pyrite-type RuTe2, +3% isotropic strain within the (001) plane by DFT-r2SCAN → energy relative to the unstrained cell 33.74 meV/atom, mean in-plane stress, positive in tension 7.569 GPa
TiSnSe2Te2, sheet by DFT-r2SCAN → calculated band gap 0.0 eV
3C-SiC (F-43m), +4.5% biaxial strain in the (001) plane by GW (G₀W₀@PBE) → calculated band gap 1.4 eV [experiment: unstrained SiC (3C, F-43m): band gap 2.2 eV (298 K)]
orthorhombic Ni8GeSi3 (Imm2), P = 4 GPa by DFT-r2SCAN → volume 11 Å³/atom
tetragonal Pb2STe (P4/nmm), P = 3 GPa by DFT-r2SCAN → volume 29 Å³/atom
monoclinic Zn6S5Te (Cm), uniaxially strained by +1% along [100] by DFT-PBE → electron effective mass 0.15 m_e
hexagonal La2BeSb2Te (P-6m2), P = 1.5 GPa by DFT-r2SCAN → lattice constant a 4.701 Å, lattice constant c 11.76 Å, density 4.855 g/cm³, mean distance to the nearest neighbour 2.732 Å, shortest distance from Te to its first shell of neighbours 3.439 Å, longest distance from Te to its first shell of neighbours 3.439 Å
HfTiO4 (Pc), -1.5% uniaxial strain along [001] by DFT-r2SCAN → lattice constant a 4.860 Å, lattice constant b 5.339 Å, lattice constant c 4.920 Å, density 7.578 g/cm³, mean distance to the nearest neighbour 1.918 Å, shortest distance from Hf to its first shell of neighbours 2.040 Å [experiment: unstrained HfTiO4 (Pbcn): density 7.21 g/cm³]
hexagonal TiSiC2 (P6_3mc), P = 12 GPa by DFT-PBE → change in volume -5.904 %
CdTiO2S (P4/mmm) by MACE-MPA-0 (machine-learned potential) → elastic constant C44 25.71 GPa, Poisson's ratio (Hill average) 0.291, longitudinal speed of sound in a polycrystal 6.193 km/s, transverse speed of sound in a polycrystal 3.364 km/s, elastic Debye temperature 454.5 K
monoclinic Se2S (C2), -2% isotropic strain within the (001) plane by DFT (LDA) → energy relative to the unstrained cell 2.669 meV/atom, mean in-plane stress, positive in tension -0.842 GPa
cubic NiMn3 (Pm-3m) by DFT-r2SCAN (remark: doubtful) → formation energy 0.4 eV/atom